LDA (VWN) run on TaWSe3Te (space group P3m1, trigonal), +3% equibiaxial strain in (0001) finished: density of states within about 0.2 eV of the Fermi level = 0.504 states/eV per atom
LDA run on ordered Pd3In1.5Ga0.5Hf (space group Cmmm, orthorhombic) (remark: doubtful: it includes the strain energy of another functional's geometry) finished: energy of mixing from Pd2InHf and Pd2InGa in the P4/mmm structure = -17.43 meV/atom
RPA@r2SCAN run on BeGaB (space group F-43m, cubic) finished: energy of formation = 0.1 eV per atom
TASK run on TlInSeBr6 (space group I-4, tetragonal) finished: mean electron mass = 0.68 electron masses
SevenNet-0+D3(BJ) (machine-learned potential) run on Zn3SeTeS (space group Cc, monoclinic) finished: shear modulus (Hill average) = 16.56 GPa, Young's modulus (Hill average) = 45.57 GPa, highest zone-centre vibration of the computed cell = 250.8 cm⁻¹, energy of mixing from Zn3SeTe2 and Zn3SeS2 in the Cc structure = 23.26 meV/atom, Poisson's ratio (Hill average) = 0.376, longitudinal speed of sound in a polycrystal = 4.015 km/s
HSE06 run on CdHfN2 (space group I-42d, tetragonal) finished: computed smallest direct gap = 3.335 eV
HSE06 run on NbIr3 (space group Pm-3m), at 2 GPa (remark: without LO-TO splitting) finished: top optical phonon = 183 cm⁻¹
r2SCAN run on Ga4SiO4 (space group I-4, tetragonal) finished: static permittivity = 9
r2SCAN run on Ga7AsSb6 (space group R3m, rhombohedral) finished: energy of formation = -0.2 eV per atom
HISS run on Ga3AlN2SbP (space group Cm) (remark: doubtful: the cell isn't fully relaxed) finished: volume = 17 Å³ per atom
PBEsol run on Ga2AlB2Sb5 (space group Cm, monoclinic) finished: lowest optical phonon at the zone centre (negative if imaginary) = 41.54 cm⁻¹
SevenNet-l3i5 (machine-learned potential) run on RbF2 (space group I4/mmm, tetragonal), uniaxially strained by +3% along [100], zero transverse strain finished: energy relative to the unstrained cell = 2.474 meV/atom, uniaxial stress, positive in tension = 1.302 GPa
PBEsol run on NbVW2 (space group F-43m, cubic) finished: bulk modulus = 253 GPa
MVS run on NaAcTe2 (space group P6_3/mmc, hexagonal) finished: hole mass (harmonic mean over directions) = 0.611 m_e
r2SCAN run on Mn2HgSeTe2 (space group Cm) (remark: not the ground state) finished: energy of formation = -0.5 eV per atom
PBEsol run on ScIn2N3 (space group Immm, orthorhombic) finished: static permittivity = 48
PBEsol run on Ca2PdAl3 (space group R-3m, rhombohedral) finished: resistivity at 300 K = 15 μΩ cm
PBEsol run on Ba2ZrPbO6 (space group I4/m, tetragonal) finished: static permittivity = 31
HSE06+D3(BJ) run on TiNBr (space group R-3m, rhombohedral), -2% uniaxial strain parallel to [11-20] finished: computed band gap = 1.3 eV
PBEsol run on CaTiIrIn (space group F-43m) finished: mean electron mass = 1.17 electron masses
TM run on Li3NbO4 (space group I4/mmm, tetragonal), +0.75% equibiaxial strain in (110) finished: computed smallest direct gap = 1.255 eV
SCAN run on LaPt5Al2 (space group I4/mmm, tetragonal) (remark: doubtful: it includes the strain energy of another functional's geometry) finished: energy of formation = -1.2 eV per atom
optB88-vdW run on Zr3S4Te2 (space group P3m1) (remark: doubtful: it includes the strain energy of another functional's geometry) finished: energy of formation = -1.5 eV per atom
r2SCAN+rVV10 run on PdCu4 (space group I4/m, tetragonal) finished: energy of formation = -0.1 eV per atom
PBEsol run on HfPt2 (space group I4/mmm, tetragonal) finished: bulk modulus = 215 GPa
PBEsol run on CdPb4Te5 (space group I4/mmm, tetragonal) finished: bulk modulus = 45 GPa
r2SCAN run on ordered Ga0.5Al0.5P0.5Sb0.5 (space group P-4m2, tetragonal) finished: volume = 24 Å³ per atom
LDA run on Mg5AsP7 (space group Cm, monoclinic) (remark: doubtful: it includes the strain energy of another functional's geometry) finished: energy of formation = -0.4 eV per atom
HSE06 run on BaCaBiTaO6 (space group R3, rhombohedral) (remark: doubtful) finished: hole mass (harmonic mean over directions) = 0.927 m_e
rSCAN run on CaNbVO6 (space group Cm, monoclinic) (remark: doubtful: it includes the strain energy of another functional's geometry) finished: energy of formation = -2.9 eV per atom
MS1 run on Zr2TaRh (space group P4/mmm, tetragonal) finished: energy of formation = -0.4 eV per atom
PBEsol run on VTaC (space group R3m, rhombohedral) finished: density of states within about 0.2 eV of the Fermi level = 0.743 states/eV per atom, mean Fermi velocity = 2.767 10⁵ m/s, Drude plasma energy (mean over directions) = 3.594 eV, Drude plasma energy (in the basal plane) = 3.452 eV, Drude plasma energy (along c) = 3.863 eV, resistivity times mean free path, ρλ (mean over directions) = 11.83 10⁻¹⁶ Ω m²